## mercury(II) sulfate (Pmn21)
r²SCAN results
incompressibility: 71 GPa

## Ruddlesden-Popper Sr3Cr2O7
r²SCAN+U results
incompressibility: 149 GPa